| Crystal | Space group | Method | Remark | Formation energy [eV per atom] |
|---|---|---|---|---|
| Ta$_{15}$Ba$_{2}$O$_{32}$ | No. 148 | LAK | doubtful: it includes the strain energy of another functional's geometry | -3.11 |